a-As2Se3, reaction Se-Se + H2O → Se-OH + H-Se of one molecule with one Se-Se bond, at one 2.36 Å bond picked for a low transition state, with the attacked Se bonded to 1 Se and 1 As, and the leaving Se to 1 Se and 1 As at an angle of 99° to the bond, with the molecule beside it, before it reacts
functional: r2SCAN+rVV10
remark: a learned potential made the glass
net atomic charge on the attacked Se (Bader): -0.17 e
Bader charge q(Se) of the leaving atom: -0.18 e
partial charge (Bader) on the molecule's O: -1.27 e
Bader charge q(H) of the transferred atom: 0.61 e

a-GeSe2, reaction Se-Se + H2 → Se-H + H-Se of one molecule with one Se-Se bond, at one 2.41 Å bond picked for a low transition state, with the attacked Se bonded to 1 Ge and 1 Se, and the leaving Se to 1 Se and 1 Ge at an angle of 96° to the bond, with the molecule beside it, before it reacts
functional: r2SCAN+rVV10
remark: a learned potential made the glass
net atomic charge on the attacked Se (Bader): -0.26 e
Bader charge q(Se) of the leaving atom: -0.24 e
Bader effective charge of the attacking H atom from the molecule: -0.01 e
Bader charge q(H) of the transferred atom: -0.03 e